Sn₃TeSeS₂ [P1̄] | TM (remark: doubtful: it includes the strain energy of another functional's geometry) | ΔHf: -0.4 eV/atom
Mg2Zn2SSeTe2 [P-4] | vdW-DF2 (remark: doubtful: it includes the strain energy of another functional's geometry) | ΔHf: -0.9 eV/atom
CuCN₂ [Cmcm] | r2SCAN+D3(BJ) (remark: doubtful) | ΔHf: 0.3 eV/atom
W₂S₅O [I4/mmm] | TPSS (remark: doubtful: it includes the strain energy of another functional's geometry) | ΔHf: -0.3 eV/atom
LiBi3O4At2 [Amm2] | DFT-r2SCAN | ΔHf: -1.3 eV/atom
HfTa₂Zr₃GaBi₂ [Amm2] | vdW-DF3-opt2 (remark: doubtful: it includes the strain energy of another functional's geometry) | ΔHf: -0.2 eV/atom
ZrTe [P4/nmm], 2D sheet, 1-layer | r2SCAN+D3(BJ) | ΔHf: -0.9 eV/atom
Mg₂ScZn [I4/mmm] | DFT-r2SCAN | ΔHf: -0.2 eV/atom
MgSc₃S [Pm3̄m] | r2SCAN+rVV10 | ΔHf: -0.8 eV/atom
YAgCu [I4mm] | DFT-r2SCAN | ΔHf: -0.2 eV/atom
Si7C4Ge3 [R3] | DFT-HSE06 | ΔHf: 0.2 eV/atom
TaS3 [P21/m] | r2SCAN+D3(BJ) | ΔHf: -1.0 eV/atom
Cs2Rb2Cd4Sb3As [I4mm] | MACE-MPA-0 (machine-learned potential) | ΔHf: -0.4 eV/atom
Pt₂CoNi₃Cu₂Ru₈ [I4mm] | DFT-r2SCAN (remark: doubtful) | ΔHf: 0.2 eV/atom
Hg₆Cd₂SeS₃Te₄ [Pm] | DFT-r2SCAN | ΔHf: -0.3 eV/atom
W₄Os₈Ga₃Sn [I4/mmm] | DFT-r2SCAN (remark: doubtful: it includes the strain energy of another functional's geometry) | ΔHf: 0.1 eV/atom
Zr₂TaTe₆ [C2/m] | PET-OMat-S (machine-learned potential) (remark: doubtful: it includes the strain energy of another functional's geometry) | ΔHf: -0.7 eV/atom
ScGaAl [Pnma] | BEEF-vdW (remark: doubtful: it includes the strain energy of another functional's geometry) | ΔHf: -0.5 eV/atom
Rh₈InGaAl₆ [I4/mmm] | DFT-r2SCAN | ΔHf: -1.0 eV/atom
HfPt₄S₄Se₆ [C2/m] | r2SCAN+D3(BJ) | ΔHf: -0.7 eV/atom
K₄Ag₂SbBi [Amm2] | WC (remark: doubtful: it includes the strain energy of another functional's geometry) | ΔHf: -0.3 eV/atom
Cu₃PtZn [C2/c] | PET-OMAD-S (machine-learned potential) | ΔHf: -0.2 eV/atom
CaYRh₂ [P4/mmm] | DFT-PBEsol | ΔHf: -0.6 eV/atom
V₂CuGa [P2₁/m] | rev-vdW-DF2 (remark: doubtful: it includes the strain energy of another functional's geometry) | ΔHf: -0.1 eV/atom